{"formula": "IrMoO5", "sg": "Amm2", "xc": "PBE", "remark": "doubtful: it includes the strain energy of another functional's geometry", "formation energy per atom [eV per atom]": -1.26}
{"formula": "In4GaB3N8", "sg": "P3m1, no. 156", "xc": "PET-OMAD-S (machine-learned potential)", "formation energy per atom [eV per atom]": 0.02}